Formula	Symmetry	Theory	Result
LaScRu	P4/nmm	r2SCAN meta-GGA	occupation n_5d per La atom 2.3; centre of gravity of the occupied La 5d states with respect to the Fermi energy -1.97 eV; occupation n_4f per La atom 0.2; centre of gravity of the occupied La 4f states with respect to the Fermi energy -1.95 eV; occupation n_3d per Sc atom 1.7; centre of gravity of the occupied Sc 3d states with respect to the Fermi energy -1.61 eV
BaMnNpO5	C2/c	r2SCAN+U	volume per atom 16.7 A^3/atom